We ran ωB97M-V/SMD//B3LYP-D4 with 12 explicit outer waters on [Hg(C₂H₈N₂)₂]²⁺ in aqueous solution (roughly tetrahedral, singlet, ligand bound by 4 amine N; ligand, in any protonation state: ethylenediamine) and found that its total IAO charge of the explicit outer hydration shell is 0.23 e.
We ran ωB97M-V/SMD//B3LYP-D4 with 12 explicit outer waters on aqueous [Fe(C2HO4)(H2O)4]⁺ (octahedral, quintet, ligand bound by 2 carboxyl O, protonated at carboxyl O; ligand, in any protonation state: oxalate) and found that its total IAO charge of the explicit outer hydration shell is 0.43 e.
When [Cu(C₆H₅O)(H₂O)₂] in water (T-shaped, singlet, ligand bound by 1 phenolic O; ligand, in any protonation state: phenolate) is calculated with ωB97M-V/SMD//B3LYP-D4 with 12 explicit outer waters, the total IAO charge of the explicit outer hydration shell is 0.02 e.
When [Hg(NO₃)₂(H₂O)₄] in water (octahedral, singlet, ligand bound by 2 O; ligand, in any protonation state: nitrate) is calculated with ωB97M-V/SMD//B3LYP-D4 with 12 explicit outer waters, the total IAO charge of the explicit outer hydration shell is 0.28 e.
When [Sn(C₁₀H₁₂N₂O₈)(H₂O)₂] in water (square antiprismatic, singlet, ligand bound by 2 amine N and 4 carboxyl O; ligand, in any protonation state: ethylenediaminetetraacetate) is calculated with ωB97M-V/SMD//B3LYP-D4 with 12 explicit outer waters, the total IAO charge of the explicit outer hydration shell is -0.08 e.
We ran ωB97M-V/SMD//B3LYP-D4 with 12 explicit outer waters on aqueous [Ce(C3H6NO3)(H2O)6]²⁺ (capped square antiprismatic, doublet, ligand bound by 1 alcohol OH, 1 amine N and 1 carboxyl O, protonated at coordinated alcohol O; ligand, in any protonation state: L-serinate) and found that its total IAO charge of the explicit outer hydration shell is 0.43 e.
When [Zr(C₃H₄O₃)(H₂O)₆]²⁺ in aqueous solution (square antiprismatic, singlet, ligand bound by 1 alcohol O and 1 carboxyl O; ligand, in any protonation state: L-lactate) is calculated with ωB97M-V/SMD//B3LYP-D4 with 12 explicit outer waters, the total IAO charge of the explicit outer hydration shell is 0.65 e.
We ran ωB97M-V/SMD//B3LYP-D4 with 12 explicit outer waters on [Ga(CH₂N₅)(CH₃N₅)(OH)₂(H₂O)] in water (trigonal bipyramidal, singlet, ligand bound by 2 ring N, protonated at ring N; ligand, in any protonation state: 5-aminotetrazolate) and found that its total IAO charge of the explicit outer hydration shell is -0.17 e.